Simulation summary

- Cs₂CdTiO₄ [I4̄]: DFT (r2SCAN) strong-absorption onset (α = 10 μm⁻¹) 4.649 eV, reflectivity at 589 nm 10.01 %, refractive index at a wavelength of 589 nm 1.926, imaginary refractive index (589 nm) 0.000, refractive index at a wavelength of 193 nm 2.146, imaginary refractive index (193 nm) 0.891
- Au₂SiO₃ [Cc]: DFT (PBEsol) strong-absorption onset (α = 10 μm⁻¹) 2.688 eV, reflectivity at 589 nm 21.98 %, refractive index at a wavelength of 589 nm 2.755, imaginary refractive index (589 nm) 0.155, refractive index at a wavelength of 193 nm 1.910, imaginary refractive index (193 nm) 1.084